Simulation summary

We ran the study of a defect (r2SCAN+rVV10, along one configuration coordinate) on substitutional phosphorus on the sulfur site in cubic arsenic sesquisulfide (As$_{4}$S$_{6}$) [Fd$\bar{3}$m] and found that its room-temperature width of the acceptor's emission band is 0.41 eV and its defect's Huang-Rhys factor is 29.5.

We ran the study of a defect (r2SCAN+rVV10, along one configuration coordinate) on substitutional nitrogen on the oxygen site in tetragonal SiOS$_{3}$ [I$\bar{4}$] and found that its room-temperature width of the acceptor's emission band is 0.37 eV and its defect's Huang-Rhys factor is 4.8.

When substitutional nickel on the copper site in orthorhombic copper magnesium aluminum sulfide CuMg$_{2}$AlS$_{4}$ [Pmn2$_{1}$] is calculated with the study of a defect (r2SCAN, along one configuration coordinate), the room-temperature width of the acceptor's emission band is 0.32 eV and the defect's Huang-Rhys factor is 6.7.

We ran the study of a defect (r2SCAN, along one configuration coordinate) on substitutional zinc on the indium site in tetragonal beryllium indium sulfide BeIn$_{2}$S$_{4}$ [I$\bar{4}$] and found that its room-temperature width of the acceptor's emission band is 0.48 eV and its defect's Huang-Rhys factor is 23.7.